Formula & Case & Functional & Remark & Result \\
\hline
amorphous Ga-Zn oxide (Ga:Zn = 1:1) & Ga atom (neighbours O at 1.82, 1.83, 1.83 and 1.86 Å; nearest metal Ga at 3.00 Å; 4.67 Å from the defect) at an O vacancy holding one H (charge 0; as H on metal; the missing O was bonded to 3 Ga; nearest metals Ga at 1.9 Å, Ga at 2.0 Å, Ga at 2.4 Å, Zn at 2.9 Å and Zn at 3.4 Å) & LAK on r²SCAN geometries & a learned potential made the glass; it may ionize in a larger cell; this form is never the stable one in HSE06 & s-projected atomic spin population (PAW sphere) 0.005 electrons; l = 1 projected spin population in the atom's PAW augmentation sphere 0.003 electrons; on-site d spin population (PAW sphere) 0.001 electrons \\
a-In–Ga–Zn–O with cation ratio In:Ga:Zn = 3:1:1 & Ga atom (neighbours O at 1.89, 1.95, 2.04, 2.05, 2.08 and 2.22 Å; nearest metal Ga at 2.89 Å; 6.03 Å from the defect) at an O vacancy holding one H (charge 0; as H on metal; the missing O was bonded to 2 In and 2 Zn; nearest metals Zn at 1.9 Å, In at 2.3 Å, In at 2.3 Å, Zn at 2.5 Å and Zn at 3.1 Å) & r²SCAN & a learned potential made the glass; it may ionize in a larger cell; this form is never the stable one in HSE06 & s-projected atomic spin population (PAW sphere) 0.008 electrons; l = 1 projected spin population in the atom's PAW augmentation sphere 0.004 electrons; on-site d spin population (PAW sphere) 0.001 electrons \\
a-In–Ga–Zn–O with cation ratio In:Ga:Zn = 2:3:1 & Zn atom (neighbours O at 1.88, 1.91, 2.09 and 2.18 Å; nearest metal Ga at 2.90 Å; 5.64 Å from the defect) at an O vacancy with one H 6.0 Å away (charge 0; as H on metal; the missing O was bonded to 1 In and 2 Ga; the metals nearest to the vacant site are In at 2.0 Å, Zn at 2.2 Å, Ga at 2.5 Å, Ga at 3.0 Å and In at 3.1 Å) & r²SCAN & a learned potential made the glass; this form is never the stable one in HSE06 & s-projected atomic spin population (PAW sphere) 0.007 electrons; l = 1 projected spin population in the atom's PAW augmentation sphere 0.019 electrons; on-site d spin population (PAW sphere) 0.030 electrons \\
a-In–Ga–Zn–O with cation ratio In:Ga:Zn = 1:1:4 & H atom (neighbours Ga at 1.68 Å (which has 3 O), Zn at 1.75 Å (3 O); nearest O at 2.78 and 2.83 Å) at an O vacancy holding one H (charge 0; as H on metal; the missing O was bonded to 1 Ga and 2 Zn; nearest metals Ga at 1.9 Å, Zn at 2.0 Å, Zn at 2.3 Å, In at 2.8 Å and Zn at 3.5 Å) & LAK on r²SCAN geometries & a learned potential made the glass; it may ionize in a larger cell; this form is never the stable one in HSE06 & s-projected atomic spin population (PAW sphere) 0.014 electrons \\
amorphous In-Ga mixed oxide with a molar In-to-Ga ratio of 3:1 & O atom (neighbours Ga at 1.83 Å (which has 3 O), In at 2.13 Å (5 O), In at 2.13 Å (6 O); 2.98 Å from the defect) at an O vacancy with one H 3.9 Å away (charge 0; as H on metal; the missing O was bonded to 1 In and 2 Ga; the metals nearest to the vacant site are Ga at 1.4 Å, In at 2.2 Å, In at 2.5 Å, In at 2.6 Å and In at 3.6 Å) & HSE06 on r²SCAN geometries & a learned potential made the glass; this form is never the stable one in HSE06 & s-projected atomic spin population (PAW sphere) 0.005 electrons; l = 1 projected spin population in the atom's PAW augmentation sphere 0.056 electrons \\
a-In–Ga–Zn–O with cation ratio In:Ga:Zn = 4:2:3 & Zn atom (neighbours O at 1.89, 2.00, 2.02 and 2.03 Å; nearest metal Zn at 2.76 Å; 5.36 Å from the defect) at an O vacancy holding one H (charge 0; as H on metal; the missing O was bonded to 2 In and 2 Zn; nearest metals In at 1.9 Å, Zn at 2.2 Å, In at 2.3 Å, Zn at 2.3 Å and In at 3.3 Å) & HSE06 on r²SCAN geometries & a learned potential made the glass; this form is never the stable one in HSE06 & s-projected atomic spin population (PAW sphere) 0.002 electrons; l = 1 projected spin population in the atom's PAW augmentation sphere 0.001 electrons; on-site d spin population (PAW sphere) 0.001 electrons \\
amorphous In-Ga-Zn oxide (In:Ga:Zn = 1:3:2) & Ga atom (neighbours O at 1.84, 1.84 and 1.87 Å; nearest metal Zn at 2.79 Å; 1.93 Å from the defect) with the most spin in its sphere at an O vacancy with one H 3.9 Å away (charge 0; as H on metal; the missing O was bonded to 2 Ga and 1 Zn; the metals nearest to the vacant site are Zn at 1.4 Å, Ga at 1.9 Å, Ga at 2.3 Å, Zn at 3.1 Å and Zn at 3.7 Å) & LAK on r²SCAN geometries & a learned potential made the glass; this form is never the stable one in HSE06 & s-projected atomic spin population (PAW sphere) 0.074 electrons; l = 1 projected spin population in the atom's PAW augmentation sphere 0.105 electrons; on-site d spin population (PAW sphere) 0.007 electrons \\
amorphous In-Ga oxide (In:Ga = 1:2) & In atom (neighbours O at 2.05, 2.11, 2.13, 2.25 and 2.26 Å; nearest metal Ga at 3.01 Å; 5.11 Å from the defect) at an O vacancy with one H 3.7 Å away (charge 0; as H on metal; the missing O was bonded to 3 Ga; the metals nearest to the vacant site are Ga at 1.8 Å, Ga at 1.9 Å, In at 2.7 Å, Ga at 2.9 Å and Ga at 3.8 Å) & LAK on r²SCAN geometries & a learned potential made the glass; this form is never the stable one in HSE06 & s-projected atomic spin population (PAW sphere) 0.002 electrons; l = 1 projected spin population in the atom's PAW augmentation sphere 0.001 electrons; on-site d spin population (PAW sphere) 0.000 electrons \\
amorphous In-Ga mixed oxide with a molar In-to-Ga ratio of 1:1 & In atom (neighbours O at 2.16, 2.20, 2.21, 2.21, 2.24 and 2.34 Å; nearest metal Ga at 3.05 Å; 6.21 Å from the defect) at an O vacancy holding one H (charge 0; as H on metal; the missing O was bonded to 1 In and 2 Ga; nearest metals In at 2.1 Å, Ga at 2.1 Å, Ga at 2.2 Å, Ga at 3.1 Å and In at 3.4 Å) & LAK on r²SCAN geometries & a learned potential made the glass; this form is never the stable one in HSE06 & s-projected atomic spin population (PAW sphere) 0.004 electrons; l = 1 projected spin population in the atom's PAW augmentation sphere 0.002 electrons; on-site d spin population (PAW sphere) 0.001 electrons \\
amorphous In-Ga-Zn oxide (In:Ga:Zn = 1:1:2) & O atom (neighbours Ga at 1.89 Å (which has 4 O), Zn at 2.00 Å (4 O), In at 2.10 Å (5 O), Ga at 2.20 Å (3 O); 3.98 Å from the defect) at an O vacancy holding one H (charge 0; as H on metal; the missing O was bonded to 1 In, 1 Ga and 1 Zn; nearest metals In at 2.0 Å, Zn at 2.2 Å, Ga at 2.4 Å, Zn at 3.1 Å and Zn at 3.2 Å) & LAK on r²SCAN geometries & a learned potential made the glass; it may ionize in a larger cell; this form is never the stable one in HSE06 & s-projected atomic spin population (PAW sphere) 0.007 electrons; l = 1 projected spin population in the atom's PAW augmentation sphere 0.036 electrons \\
low-density a-InGaZnO$_4$ model with ρ = 4.75 g·cm⁻³ & O atom (neighbours Zn at 1.92 Å (which has 4 O), In at 2.12 Å (4 O), In at 2.31 Å (4 O), In at 2.32 Å (6 O); 3.49 Å from the defect) at an O vacancy holding one H (charge 0; as H on metal; the missing O was bonded to 3 In; nearest metals In at 2.3 Å, In at 2.3 Å, In at 3.0 Å, Zn at 3.2 Å and Ga at 3.2 Å) & LAK on r²SCAN geometries & a learned potential made the glass; this form is never the stable one in HSE06 & s-projected atomic spin population (PAW sphere) 0.012 electrons; l = 1 projected spin population in the atom's PAW augmentation sphere 0.088 electrons \\
non-crystalline Ga$_2$O$_3$ & O atom (neighbours Ga at 1.90 Å (which has 3 O), Ga at 1.99 Å (6 O), Ga at 2.01 Å (4 O), Ga at 2.24 Å (5 O); 2.77 Å from the defect) at an O vacancy holding one H (charge 0; as H on metal; the missing O was bonded to 3 Ga; nearest metals Ga at 2.0 Å, Ga at 2.1 Å, Ga at 2.1 Å, Ga at 3.0 Å and Ga at 3.2 Å) & r²SCAN & a learned potential made the glass; this form is never the stable one in HSE06 & s-projected atomic spin population (PAW sphere) 0.007 electrons; l = 1 projected spin population in the atom's PAW augmentation sphere 0.058 electrons \\
amorphous In-Zn oxide (In:Zn = 1:1) & Zn atom (neighbours O at 1.94, 2.03 and 2.03 Å; H at 1.68 Å; nearest metal In at 2.94 Å; 1.68 Å from the defect) at an O vacancy holding one H (charge 0; as H on metal; the missing O was bonded to 2 In and 1 Zn; nearest metals Zn at 1.9 Å, In at 2.1 Å, In at 2.9 Å, In at 3.2 Å and In at 3.4 Å) & LAK on r²SCAN geometries & a learned potential made the glass; it may ionize in a larger cell; this form is never the stable one in HSE06 & s-projected atomic spin population (PAW sphere) 0.005 electrons; l = 1 projected spin population in the atom's PAW augmentation sphere 0.006 electrons; on-site d spin population (PAW sphere) 0.003 electrons \\
amorphous In-Zn mixed oxide with a molar In-to-Zn ratio of 1:2 & In atom (neighbours O at 2.10, 2.16, 2.19, 2.20 and 2.23 Å; nearest metal Zn at 2.95 Å; 2.63 Å from the defect) at an O vacancy with one H 3.9 Å away (charge 0; as H on metal; the missing O was bonded to 1 In and 3 Zn; the metals nearest to the vacant site are In at 1.9 Å, Zn at 1.9 Å, In at 2.4 Å, In at 2.6 Å and Zn at 3.2 Å) & LAK on r²SCAN geometries & a learned potential made the glass; it may ionize in a larger cell; this form is never the stable one in HSE06 & s-projected atomic spin population (PAW sphere) 0.000 electrons; l = 1 projected spin population in the atom's PAW augmentation sphere 0.000 electrons; on-site d spin population (PAW sphere) 0.002 electrons \\
a-In–Ga–Zn–O with cation ratio In:Ga:Zn = 1:3:6 & H atom (neighbours Ga at 1.69 Å (which has 3 O), Zn at 1.76 Å (3 O); nearest O at 2.62 and 2.73 Å) at an O vacancy holding one H (charge 0; as H on metal; the missing O was bonded to 1 In, 1 Ga and 2 Zn; nearest metals Ga at 1.9 Å, Zn at 2.0 Å, Zn at 2.3 Å, In at 2.8 Å and Ga at 3.6 Å) & LAK on r²SCAN geometries & a learned potential made the glass; it may ionize in a larger cell; this form is never the stable one in HSE06 & s-projected atomic spin population (PAW sphere) 0.004 electrons \\
a-In–Ga–Zn–O with cation ratio In:Ga:Zn = 3:2:1 & Zn atom (neighbours O at 1.98, 2.01, 2.09 and 2.28 Å; H at 1.74 Å; nearest metal Ga at 3.19 Å; 1.74 Å from the defect) at an O vacancy with one H 2.8 Å away (charge 0; as H on metal; the missing O was bonded to 1 In, 1 Ga and 2 Zn; the metals nearest to the vacant site are Ga at 2.0 Å, In at 2.0 Å, Zn at 2.2 Å, Zn at 2.5 Å and In at 3.6 Å) & LAK on r²SCAN geometries & a learned potential made the glass; it may ionize in a larger cell; this form is never the stable one in HSE06 & s-projected atomic spin population (PAW sphere) -0.005 electrons; l = 1 projected spin population in the atom's PAW augmentation sphere 0.000 electrons; on-site d spin population (PAW sphere) 0.012 electrons \\